orthorhombic Sr$_{4}$Au$_{6}$GaSi [No. 42] by SCAN+rVV10 => average volume per atom 24.2 Å³/atom
rhombohedral FrBiF$_{6}$ [No. 148] by PET-MAD-S 1.6 (machine-learned potential) (remark: without LO-TO splitting) => top zone-centre optical mode 535 cm-1